Calculated properties

Ba2MgIn3Ge4 (P-4m2, no. 115) / DFT-r2SCAN / PDOS(E_F) of barium 5d orbitals per eV per atom of Ba 0.19 / PDOS(E_F) of indium 5s orbitals per eV per atom of In 0.085 / PDOS(E_F) of indium 5p orbitals per eV per atom of In 0.18 / PDOS(E_F) of germanium 4s orbitals per eV per atom of Ge 0.048 / PDOS(E_F) of germanium 4p orbitals per eV per atom of Ge 0.24
ZrPdAuGa (F-43m, no. 216) / DFT-r2SCAN / PDOS(E_F) of zirconium 4d orbitals per eV per atom of Zr 0.74 / PDOS(E_F) of palladium 4d orbitals per eV per atom of Pd 0.21 / PDOS(E_F) of gold 5d orbitals per eV per atom of Au 0.12 / PDOS(E_F) of gallium 4s orbitals per eV per atom of Ga 0.026 / PDOS(E_F) of gallium 4p orbitals per eV per atom of Ga 0.31
Cs2Tl2Sb (C2/c, no. 15) / r²SCAN+rVV10 / PDOS(E_F) of thallium 6s orbitals per eV per atom of Tl 0.007 / PDOS(E_F) of thallium 6p orbitals per eV per atom of Tl 0.11 / PDOS(E_F) of antimony 5s orbitals per eV per atom of Sb 0.003 / PDOS(E_F) of antimony 5p orbitals per eV per atom of Sb 0.047
MnSc3Se6 (R3, no. 146) / DFT-r2SCAN / PDOS(E_F) of manganese 3d orbitals per eV per atom of Mn 0.75 / PDOS(E_F) of scandium 3d orbitals per eV per atom of Sc 0.16 / PDOS(E_F) of selenium 4p orbitals per eV per atom of Se 0.43
Sr2Pd6BiP (Pmmn, no. 59) / DFT-r2SCAN / PDOS(E_F) of strontium 4d orbitals per eV per atom of Sr 0.15 / PDOS(E_F) of palladium 4d orbitals per eV per atom of Pd 0.20 / PDOS(E_F) of bismuth 6s orbitals per eV per atom of Bi 0.012 / PDOS(E_F) of bismuth 6p orbitals per eV per atom of Bi 0.32 / PDOS(E_F) of phosphorus 3p orbitals per eV per atom of P 0.34
Ti3Si4 (Cmcm) / DFT-r2SCAN / PDOS(E_F) of titanium 3d orbitals per eV per atom of Ti 0.91 / PDOS(E_F) of silicon 3p orbitals per eV per atom of Si 0.088
Sc5RuIn2 (Pbam, no. 55) / DFT-r2SCAN / PDOS(E_F) of scandium 3d orbitals per eV per atom of Sc 0.71 / PDOS(E_F) of ruthenium 4d orbitals per eV per atom of Ru 0.25 / PDOS(E_F) of indium 5s orbitals per eV per atom of In 0.016 / PDOS(E_F) of indium 5p orbitals per eV per atom of In 0.46
Sc4MgPdZn2 (R-3m) / DFT-r2SCAN / PDOS(E_F) of scandium 3d orbitals per eV per atom of Sc 0.92 / PDOS(E_F) of palladium 4d orbitals per eV per atom of Pd 0.16 / PDOS(E_F) of zinc 3d orbitals per eV per atom of Zn 0.014
Tl3NpS3 (P21/m, no. 11) / r²SCAN+rVV10 / PDOS(E_F) of thallium 6s orbitals per eV per atom of Tl 0.013 / PDOS(E_F) of thallium 6p orbitals per eV per atom of Tl 0.17 / PDOS(E_F) of neptunium 6d orbitals per eV per atom of Np 0.039 / PDOS(E_F) of neptunium 5f orbitals per eV per atom of Np 0.29 / PDOS(E_F) of sulfur 3p orbitals per eV per atom of S 0.027
YAgIn (P63/mmc, no. 194) / DFT-r2SCAN / PDOS(E_F) of yttrium 4d orbitals per eV per atom of Y 0.94 / PDOS(E_F) of silver 4d orbitals per eV per atom of Ag 0.091 / PDOS(E_F) of indium 5s orbitals per eV per atom of In 0.017 / PDOS(E_F) of indium 5p orbitals per eV per atom of In 0.50
SrPdPtSn2 (P4/nmm, no. 129) / DFT-r2SCAN / PDOS(E_F) of strontium 4d orbitals per eV per atom of Sr 0.38 / PDOS(E_F) of palladium 4d orbitals per eV per atom of Pd 0.22 / PDOS(E_F) of platinum 5d orbitals per eV per atom of Pt 0.32 / PDOS(E_F) of tin 5s orbitals per eV per atom of Sn 0.055 / PDOS(E_F) of tin 5p orbitals per eV per atom of Sn 0.46
ZnIn2Bi (R3m) / r²SCAN+rVV10 / PDOS(E_F) of zinc 3d orbitals per eV per atom of Zn 0.011 / PDOS(E_F) of indium 5s orbitals per eV per atom of In 0.14 / PDOS(E_F) of indium 5p orbitals per eV per atom of In 0.29 / PDOS(E_F) of bismuth 6s orbitals per eV per atom of Bi 0.029 / PDOS(E_F) of bismuth 6p orbitals per eV per atom of Bi 0.43
Mg2CuZn (Cmcm, no. 63) / DFT-r2SCAN / PDOS(E_F) of copper 3d orbitals per eV per atom of Cu 0.041 / PDOS(E_F) of zinc 3d orbitals per eV per atom of Zn 0.005
VAgGa (P21/m, no. 11) / DFT-r2SCAN / PDOS(E_F) of vanadium 3d orbitals per eV per atom of V 0.50 / PDOS(E_F) of silver 4d orbitals per eV per atom of Ag 0.043 / PDOS(E_F) of gallium 4s orbitals per eV per atom of Ga 0.040 / PDOS(E_F) of gallium 4p orbitals per eV per atom of Ga 0.23
Y2Rh3Ir (R-3m) / DFT-r2SCAN / PDOS(E_F) of yttrium 4d orbitals per eV per atom of Y 0.31 / PDOS(E_F) of rhodium 4d orbitals per eV per atom of Rh 0.47 / PDOS(E_F) of iridium 5d orbitals per eV per atom of Ir 0.56
ordered W0.5Mo0.5B (I41md, no. 109) / DFT-r2SCAN / PDOS(E_F) of tungsten 5d orbitals per eV per atom of W 0.46 / PDOS(E_F) of molybdenum 4d orbitals per eV per atom of Mo 0.55 / PDOS(E_F) of boron 2p orbitals per eV per atom of B 0.077